ordered Ge1.5Si1.5N4 [R3, rhombohedral], neutral interstitial germanium (Ge_{i}), 28-atom cell, μ_i = μ_i(pure element) | PW91 (remark: doubtful: it includes the strain energy of another functional's geometry) | ΔE_f 8.90 eV
Ba2ZnWO6 [Fm-3m], neutral Zn-on-W antisite, 40-atom cell, from the pure elements | DFT-PBE (remark: doubtful: it includes the strain energy of another functional's geometry) | ΔE_f 10.39 eV
SnO2 [P42/nmc], neutral O vacancy, 24-atom cell, Sn-rich | PW91 (remark: doubtful: it includes the strain energy of another functional's geometry) | ΔE_f 0.51 eV
W2MoSi6 [C222, orthorhombic], neutral vacancy on the tungsten sublattice (V_{W}), 36-atom cell, μ_i = μ_i(pure element) | DFT-PBEsol | ΔE_f 2.45 eV
WMoS3Se [P3m1, trigonal], neutral interstitial lithium atom (Li_{i}), 24-atom cell, μ_i = μ_i(pure element) | DFT-PBEsol (remark: doubtful: it includes the strain energy of another functional's geometry) | ΔE_f -0.47 eV
CsO2 (cesium superoxide) [I4/mmm, tetragonal], neutral vacancy on the cesium sublattice (V_{Cs}), -2% biaxial (001) strain, 24-atom supercell, Cs-rich conditions | MACE-MPA-0 (machine-learned potential) | ΔE_f 2.50 eV
Y2ScInN4 [I4/mmm, tetragonal], neutral interstitial yttrium (Y_{i}), 32-atom cell, μ_i = μ_i(pure element) | BLYP (remark: doubtful: it includes the strain energy of another functional's geometry) | ΔE_f 8.02 eV
Cs2Ge2Br3I3 [Cm, monoclinic], neutral interstitial bromine (Br_{i}), 30-atom cell, μ_i = μ_i(pure element) | PET-OMat-S (machine-learned potential) | ΔE_f 0.13 eV
GeSi5C5Sn [Cm, monoclinic], neutral vacancy on the carbon sublattice (V_{C}) (site 3 of 3), 36-atom cell, μ_i = μ_i(pure element) | PBE+D3(BJ) (remark: doubtful: it includes the strain energy of another functional's geometry) | ΔE_f 0.29 eV
Cd3SeTe2 [C2, monoclinic], neutral vacancy on the tellurium sublattice (V_{Te}), 24-atom cell, μ_i = μ_i(pure element) | PET-OMAD-S (machine-learned potential) | ΔE_f 2.13 eV
Mo3GeSi5 [Fmm2, orthorhombic], neutral vacancy on the molybdenum sublattice (V_{Mo}) (next to 1 Ge and 9 Si), 27-atom cell, μ_i = μ_i(pure element) | DFT-PBEsol | ΔE_f 3.86 eV
Cd3ZnS4 [P-43m], neutral Cd vacancy, 32-atom cell, from the pure elements | PET-OMat-S (machine-learned potential) | ΔE_f 3.91 eV
In4GaSb5 [R3m], neutral Sb interstitial, 30-atom cell, from the pure elements | DFT-PBEsol | ΔE_f 1.77 eV
BaRu2P2 [I4/mmm, tetragonal], neutral vacancy on the ruthenium sublattice (V_{Ru}), 25-atom cell, μ_i = μ_i(pure element) | DFT-r2SCAN (remark: doubtful: it includes the strain energy of another functional's geometry) | ΔE_f 2.16 eV
HfSiO4 (hafnium silicate) [Cmmm, orthorhombic], neutral vacancy on the silicon sublattice (V_{Si}), 24-atom cell, μ_i = μ_i(pure element) | MACE-MPA-0 (machine-learned potential) | ΔE_f 11.93 eV
MnZnF4 [Cmmm, orthorhombic], neutral vacancy on the manganese sublattice (V_{Mn}), 24-atom cell, μ_i = μ_i(pure element) | DFT-PBE (remark: doubtful) | ΔE_f 2.60 eV
AlB4P5 [Cm, monoclinic], neutral vacancy on the boron sublattice (V_{B}) (site 3 of 4), 30-atom cell, μ_i = μ_i(pure element) | PW91 (remark: doubtful: it includes the strain energy of another functional's geometry) | ΔE_f 3.16 eV
W2SSe3 [P3m1], neutral Se-on-W antisite (next to 6 Se), 24-atom cell, from the pure elements | MACE-MPA-0 (machine-learned potential) (remark: doubtful: it includes the strain energy of another functional's geometry) | ΔE_f 4.43 eV
GeSi3 [R-3m], neutral Si-on-Ge antisite, 32-atom cell, Si-rich | DFT-PBEsol | ΔE_f 2.48 eV
TaWS3Te [P3m1, trigonal], neutral interstitial tungsten (W_{i}), 24-atom cell, μ_i = μ_i(pure element) | DFT-PBE (remark: doubtful: it includes the strain energy of another functional's geometry) | ΔE_f 1.06 eV
Hf3ZrC3N [Pmmm], neutral C vacancy (next to 6 Hf), 32-atom cell, from the pure elements | DFT-PBE | ΔE_f 1.80 eV
K4BePAs [R3m, rhombohedral], neutral vacancy on the arsenic sublattice (V_{As}), 28-atom cell, μ_i = μ_i(pure element) | PBE+D3 (remark: doubtful: it includes the strain energy of another functional's geometry) | ΔE_f 3.76 eV
In2AlP3 [P-3m1, trigonal], neutral vacancy on the indium sublattice (V_{In}), 24-atom cell, μ_i = μ_i(pure element) | revTPSS (remark: doubtful: it includes the strain energy of another functional's geometry) | ΔE_f 2.12 eV
NbWS2Se2 [P-6m2, hexagonal], neutral interstitial sulfur (S_{i}), 24-atom cell, μ_i = μ_i(pure element) | SevenNet-0 (machine-learned potential) (remark: doubtful: it includes the strain energy of another functional's geometry) | ΔE_f 1.67 eV